BiTeS (C2/m) was studied in optPBE-vdW, where its volume equals 32.1 Å³/atom.